DFT results

Compound; Space group; System; experimental value; Method; Result
BaAu2O4; I41/a; -; -; r²SCAN+rVV10; "density 9.35 g/cm³; energy above competing phases -221 meV/atom; cohesive energy 4.29 eV/atom"
CaAl2B6; Pbam; -; -; r²SCAN; "density 3.07 g/cm³; energy above competing phases 125 meV/atom; cohesive energy 5.40 eV/atom; states at Fermi level 0.12 per eV per atom"
Cs2TlSb3O6; C2; -; -; r²SCAN+rVV10; "density 5.75 g/cm³; energy above competing phases 14 meV/atom; cohesive energy 3.96 eV/atom"
AgBiS2; R-3m; -; AgBiS2 (matildite, P-3m1): density 6.9 g/cm³ (specific gravity of mineral); r²SCAN+rVV10; "density 7.23 g/cm³; energy above competing phases -3 meV/atom; cohesive energy 3.30 eV/atom"
ZnBe2I4Br2; P-4n2; -; -; r²SCAN+rVV10; "density 4.33 g/cm³; energy above competing phases 8 meV/atom; cohesive energy 2.84 eV/atom"
neighborite (NaMgF3); -; -; density 3.058 g/cm³ (orthorhombic perovskite, 298 K); r²SCAN+rVV10; "density 3.16 g/cm³; energy above competing phases -26 meV/atom; cohesive energy 4.67 eV/atom"
Ag2SeI6; C2/m; -; -; r²SCAN+rVV10; "density 5.42 g/cm³; energy above competing phases 70 meV/atom; cohesive energy 2.00 eV/atom"
Ca2Sn; P63/mmc; -; Ca2Sn (Pnma): density 3.47 g/cm³ (single crystal, 273 K); r²SCAN+rVV10; "density 3.72 g/cm³; energy above competing phases 11 meV/atom; cohesive energy 3.40 eV/atom; states at Fermi level 0.09 per eV per atom"
SrPb2Sn; P4/mmm; -; -; r²SCAN; "density 8.46 g/cm³; energy above competing phases 35 meV/atom; cohesive energy 3.09 eV/atom; states at Fermi level 0.23 per eV per atom"
Cu2WSe4; I-42m; -; -; r²SCAN; "density 5.99 g/cm³; energy above competing phases -33 meV/atom; cohesive energy 4.10 eV/atom"
Li2Pd; P6/mmm; -; -; r²SCAN; "density 4.79 g/cm³; energy above competing phases -22 meV/atom; states at Fermi level 0.23 per eV per atom"
Sr2FeH5F; I4mm; -; -; r²SCAN+rVV10; "density 4.21 g/cm³; energy above competing phases 103 meV/atom; cohesive energy 3.44 eV/atom"
ZrH3; Pm-3n; -; -; r²SCAN; "density 5.48 g/cm³; energy above competing phases 73 meV/atom; states at Fermi level 0.21 per eV per atom"
HfVSi; I4/mmm; -; -; r²SCAN; "density 8.99 g/cm³; energy above competing phases 20 meV/atom; cohesive energy 6.00 eV/atom; states at Fermi level 0.46 per eV per atom"
CdIn2S4; Fd-3m; -; density 4.934 g/cm³ (spinel, calculated from X-ray cell); r²SCAN+rVV10; "density 4.86 g/cm³; energy above competing phases -43 meV/atom; cohesive energy 3.52 eV/atom"
MoRh2Zn; P4/mmm; -; -; r²SCAN; "density 10.94 g/cm³; energy above competing phases -8 meV/atom; cohesive energy 4.84 eV/atom; states at Fermi level 0.55 per eV per atom"
Sr2CaF6; Immm; -; -; r²SCAN; "density 3.99 g/cm³; energy above competing phases 12 meV/atom; cohesive energy 5.45 eV/atom"
LaTh2; Immm; -; -; r²SCAN; "density 10.10 g/cm³; energy above competing phases 45 meV/atom; cohesive energy 5.23 eV/atom; states at Fermi level 1.36 per eV per atom"
La2CoAlO6; R-3; no spin; -; r²SCAN+U; density 6.99 g/cm³
PaNiTl; F-43m; -; -; r²SCAN; "density 12.43 g/cm³; energy above competing phases 67 meV/atom; cohesive energy 4.52 eV/atom"
ScNbB4; P6/mmm; -; -; r²SCAN; "density 5.27 g/cm³; cohesive energy 6.81 eV/atom; states at Fermi level 0.15 per eV per atom"
NiRuBeSi; F-43m; -; -; r²SCAN; "density 7.66 g/cm³; cohesive energy 5.41 eV/atom; states at Fermi level 0.405 per eV per atom"
CeNi2Zn; Fm-3m; -; -; PBEsol; "density 8.65 g/cm³; states at Fermi level 0.78 per eV per atom"
Ti3Te4; P63/m; -; -; r²SCAN+rVV10; "density 5.85 g/cm³; energy above competing phases 12 meV/atom; cohesive energy 4.40 eV/atom; states at Fermi level 0.43 per eV per atom"